We ran DFT (PBEsol) on LiPbN (P63mc) and found that its volume is 16.6 Å³ per atom.

We ran r2SCAN+D3(BJ)-ATM on AuFrS (Cmcm, no. 63) and found that its volume is 38.3 Å³ per atom.